Computed values

compound; case; theory; remark; total EI cross section (100 eV) [Å²]; total EI cross section (200 eV) [Å²]; total EI cross section (500 eV) [Å²]; total EI cross section (1000 eV) [Å²]
gaseous La(OH)3; name: trihydroxolanthanum; binary-encounter-Bethe (BEB) theory on G0W0 levels//ωB97X-D3(BJ); not checked against measurements; 12.3; 10.2; 6.17; 3.78
gaseous IF4; name: iodine tetrafluoride; binary-encounter-Bethe (BEB) theory on G0W0 levels//ωB97X-D3(BJ); not checked against measurements; 8.77; 7.91; 5.16; 3.26
gaseous ZrCl3(OiPr); name: trichloro(isopropoxo)zirconium; binary-encounter-Bethe (BEB) theory on G0W0 levels//ωB97X-D3(BJ); not checked against measurements; 23.6; 18.6; 10.9; 6.56
gaseous SF3Br; name: bromotrifluorosulfur; binary-encounter-Bethe (BEB) theory on G0W0 levels//ωB97X-D3(BJ); not checked against measurements; 10.0; 8.62; 5.41; 3.37
gaseous TaO2H; name: hydridodioxotantalum; binary-encounter-Bethe (BEB) theory on G0W0 levels//ωB97X-D3(BJ); not checked against measurements; 8.55; 7.09; 4.33; 2.67
gaseous SbOF2; name: difluorooxoantimony; binary-encounter-Bethe (BEB) theory on G0W0 levels//ωB97X-D3(BJ); not checked against measurements; 7.39; 6.44; 4.09; 2.56
gaseous CoClBr; name: bromochlorocobalt; binary-encounter-Bethe (BEB) theory on G0W0 levels//ωB97X-D3(BJ); not checked against measurements; 10.2; 8.30; 5.09; 3.16